According to r²SCAN+rVV10, the etch step *InCl + HCl(g) → *InCl-Cl + H (on 1 O) (HCl splitting its H-Cl bond; once the site has reacted with 1 HCl) on clean bixbyite-type In2O3(111) (supercell cross-section 1.78 nm²) (remark: other bonds change too; the product isn't quite the equation's) has a zero-point correction to the reaction energy (from the separated reactants to the product) of 0.15 eV.

At the HISS + transition-state theory with r²SCAN prefactors level, a single H trapped at an O vacancy in amorphous In–Si–O with an In:Si cation ratio of 14:1 (per-site values, averaged) (remark: a learned potential made the glass; not checked against measurements; in r2SCAN it would probably ionise first at some sites) shows a log10 of the lowest-barrier hop's rate per second (charge +1, from H on metal to a hydroxyl, at 100 °C) of -2.6, a log10 of the lowest-barrier hop's rate per second (charge +1, from H on metal to a hydroxyl, at 250 °C) of 1.9 and a log10 of the lowest-barrier hop's rate per second (charge +1, from H on metal to a hydroxyl, at 400 °C) of 4.4.

According to PBEsol + non-self-consistent spin-orbit coupling on rescaled r²SCAN geometries, an unsupported Ø 0.77 nm nanowire with [001] axial orientation, made of diplatinum silicide (Pt2Si) [I4/mmm, no. 139] (18 atoms per unit cell, composition Pt12Si6) (remark: run without spin, though it may be magnetic) has a density of states at the Fermi level of 0.579 states/(eV atom).

According to r²SCAN+rVV10, the band of the N-H stretch of weakly hydrogen-bonded NH bonded to Hf and two Si (one mode per cell) at the reacting site after the step N-H* + Hf(NMe2)4 → N-Hf(NMe2)3* + HNMe2 on amorphous Si3N4 with 4.3 NH2/nm² and 4.3 NH/nm² (supercell cross-section 1.2 nm²) (remark: not checked against measurements; one small patch, and a learned potential made the glass; the product may have lower forms) has an infrared intensity (per cell, field normal to the surface) of 1.1 km/mol.

At the rev-vdW-DF2 level, an ordered monolayer of the phosphonic acid C4H11O3P (R-PO(OH)2 → RPO3H* + ½ H2, R = butyl) on bare Al(111) (remark: not checked against measurements; a thicker slab binds a little more weakly; a small difference, which magnifies errors) shows a reaction energy per added molecule (on going from 3.63 to 4.15 per nm², negative if favourable) of -2.9 eV and a reaction energy per added molecule (on going from 4.15 to 4.84 per nm², negative if favourable) of -2.1 eV.

At the ωB97M-V//ωB97X-D3(BJ) level, the ligand redistribution Rh(CH2CHCH2)3(g) + GeH4(g) → RhH(CH2CHCH2)2(g) + GeH3CH2CHCH2(g) (remark: not checked against measurements; part of the path wasn't followed, so the barrier may be higher) shows an activation enthalpy at 298 K (from separated reactants, singlet path) of 92.4 kJ/mol.

At the r²SCAN+rVV10 level, the reaction O-Y(MeCp)2* + H2O → O-Y(MeCp)(OH)* + MeCpH (co-reactant's ligand exchange; following O-H* + Y(MeCp)3 → O-Y(MeCp)2* + MeCpH; the grafted Y is bonded to one O and one OH of the surface) on hydroxylated bixbyite Y2O3(111) with 3.1 bridging OH/nm² (periodic surface cell, 1.94 nm²) (remark: not checked against measurements) shows an adsorption energy before reaction (negative if bound) of -1.08 eV, a reaction energy (from the separated reactants to the separated products) of 0.35 eV, a reaction energy (from the separated reactants to the separated products, at the best site found) of -0.51 eV, a reaction energy (from the separated reactants to the adsorbed products, before desorption) of -0.26 eV and a desorption energy of the gaseous product of 0.61 eV.

According to PBEsol on r²SCAN geometries, Cu diffusion via vacancies in trinickel silicide (Ni3Si) [Pm-3m, no. 221] (on the Ni sublattice, in a pair with one Ni vacancy) (remark: the same calculation in r2SCAN missed its lab check; an upper bound) has an activation energy of diffusion at a fixed vacancy concentration of 1.03 eV.